Q: What does r2SCAN+U give for rhombohedral MgNi₂Co₂O₅ [R-3m, #166]?
A: The maximum local magnetic moment is 2.60 μB, the saturation magnetization is 0.00 T and the energy of the lowest non-ferromagnetic order relative to the ferromagnetic state is -71 meV per magnetic atom.

Q: What does G0W0 with the Wannier-Mott model (from r2SCAN) give for orthorhombic NaIn₄Br₅ [Amm2, #38]?
A: The lowest zero-momentum exciton energy EX (G0W0/BSE) is 2.61 eV.

Task: estimate the r2SCAN+rVV10 result for triclinic ReOF₅ [P-1, #2].
Answer: cell volume per atom 13.3 Å³/atom

Task: estimate the hybrid DFT (HSE06) result for MgZrF6 [Pn-3].
Answer: calculated Eg (direct) 9.20 eV